Calculated properties

According to r2SCAN+rVV10, substitutional vanadium on the Sb site in Sb2Se2Te (R-3m, No. 166) (1/14 substitution) has an a of 4.092 Å, a c-axis lattice parameter of 29.56 Å, a mean dopant-site bond length (CN = 6) of 2.733 Å and a ΔV/V (per-atom volumes) of -1.886 %.

At the MACE-MPA-0 (machine-learned potential) level, the (110) face of Al5CoRu4 (P4/mmm, No. 123) (thickness t = 8.3 Å) shows a surface energy per unit area of 2.22 J m-2.

At the HISS+SOC level, the (110) face of δ-Bi2Pt (thickness t = 8.6 Å) shows a calculated E_gap of 0.00 eV. When bulk Bi2Pt (β, Pa-3) is measured, the band gap is 0 eV (a metal, no gap).

According to r2SCAN, a neutral Zr-on-Sn antisite (6-fold site) in ZrCuSn (P31m) (27-atom cell) has a density of states within about 0.4 eV of the Fermi energy of 0.539 states/eV per atom.